DFT results

We ran r²SCAN+U+rVV10 on triclinic C3H11MnNO8P2 (P-1, no. 2) and found that its principal component of the electric field gradient at the nitrogen site is 2.40 ×10²¹ V/m², its N-site field-gradient asymmetry parameter is 0.27, its N quadrupolar coupling constant CQ (absolute value) is 1.18 MHz, its N NQR frequency ν_NQR (highest line) is 0.968 MHz, its principal component of the electric field gradient at the manganese site is -2.68 ×10²¹ V/m² and its Mn-site field-gradient asymmetry parameter is 0.92. We ran r²SCAN+rVV10 on Ta2TeSe8 (I422) and found that its principal component of the electric field gradient at the tellurium site is 54.4 ×10²¹ V/m² and its Te-site field-gradient asymmetry parameter is 0.00.